Simulation summary

- W3Os [Pm-3n]: r2SCAN meta-GGA mass density 19.81 g/cm³, energy of cohesion 7.94 eV/atom, DOS(EF) 0.847 per eV per atom [measured: W3Os (phase not stated): density = 19.9 g/cm³ (approximate)]
- Heusler Co2VSi: DFT (PBE) mass density 7.16 g/cm³, energy relative to competing phases 32 meV atom⁻¹, energy of cohesion 5.43 eV/atom, DOS(EF) 0.89 per eV per atom
- tetragonal FeScSbO6 [P42nm]: DFT (PBE) mass density 5.28 g/cm³, energy relative to competing phases -12 meV atom⁻¹, energy of cohesion 5.24 eV/atom
- rhombohedral Li-Rh-Bi compound LiRh2Bi6 [R-3]: r²SCAN+D4 mass density 10.51 g/cm³, DOS(EF) 0.341 per eV per atom